First-principles data

Q: What does PBEsol on rescaled r²SCAN geometries give for a S interstitial in TiSi2 [Cmcm] (at 1 bar S2, assuming no compound formation) (remark: not checked against measurements)?
A: The log10 of the sulfur solubility (atoms per host atom) at 100 °C is -56.6, the log10 of the sulfur solubility (atoms per host atom) at 400 °C is -33.6 and the log10 of the sulfur solubility (atoms per host atom) at 800 °C is -22.9.